Simulation summary

Compound  Symmetry  System  Theory  Result
Mn₂SbO₆  P4₂/mnm  -  r2SCAN  maximum on-site magnetic moment 3.01 μ_B; magnetic polarization J 0.87 T; absolute spin polarisation at the Fermi level 100 %; magnetic energy difference ΔE = E_other − EFM (lowest-energy other order) 27.9 meV per magnetic atom
AgTaS₃  C2/m  -  r2SCAN  calculated energy band gap 0.21 eV
ScCoSn  Pnma  -  r2SCAN  magnetic polarization J 0.00 T; absolute spin polarisation at the Fermi level 0.0 %; magnetic energy difference ΔE = E_other − EFM (lowest-energy other order) -64 meV per magnetic atom
LiEuBrCl₂  Pnma  -  r2SCAN+U, with Eu²⁺ and U = 5 eV  electronic band gap from Hubbard-corrected r2SCAN with 4f states included 4.44 eV
MnRuP  P4/nmm  -  r2SCAN  total magnetic moment per atom 0.00 μ_B/atom
IrTeI  F4̄3m  -  r2SCAN+D4  volumetric mass density 8.36 g/cm^3
Ag₂F₅  C2/m  -  HSE06  calculated Eg (direct) 1.59 eV
EuRh2Si2  I4/mmm  -  PBE  formation enthalpy -1.01 eV/atom
Lu₂CdTe₄  Fd3̄m  -  r2SCAN+rVV10  volumetric mass density 6.85 g/cm^3; atomization energy per atom 4.18 eV/atom
BiCrF₈  C2/c  -  r2SCAN+U  formation enthalpy -2.36 eV/atom
aluminum rubidium sulfate  P3̄m1  -  HSE06  calculated energy band gap 7.70 eV
Gd₅TiCo₂  I4/mcm  -  PBE  maximum on-site magnetic moment 7.07 μ_B; magnetic polarization J 1.46 T; absolute spin polarisation at the Fermi level 1 %; magnetic energy difference ΔE = E_other − EFM (lowest-energy other order) -3 meV per magnetic atom
MnVSiO₄  Imma  -  r2SCAN+U  volume per atom 10.2 A^3/atom
CsAc2CuSe4  Cmcm  share: 17  r2SCAN0 with 17% exact exchange  r2SCAN0 band gap with 17% exact exchange 2.41 eV
Hf₃BeIn  Pm3̄m  -  r2SCAN  calculated energy band gap 0.00 eV
Na₆OsO₆  R3̄  -  r2SCAN  total magnetic moment per atom 0.00 μ_B/atom